Calculated properties

r²SCAN+rVV10 run on Fe2S3N (space group C2/m), C2/m site ordering, fraction of unlike pairs = 0% finished: ΔHf = -0.23 eV/atom